Computed values

| compound | system | theory | remark | energy of the N-enriched interface relative to the stoichiometric one (N₂ reservoir at 0 K, no corrections) [eV per N added] |
|---|---|---|---|---|
| a shorted capacitor of wurtzite Al0.67Sc0.33N (0001) between Pt(111) electrodes | 8 cation planes thick, ordered alloy with zigzag chains of the rarer cation, fcc Pt strained to fit the film, abrupt single-domain model, with 1/3 N added for each outermost cation at its top interface, polarized toward the top interface | PBEsol on r²SCAN+rVV10 geometries | not checked against measurements; includes any change in the interface's reconstruction | 0.17 |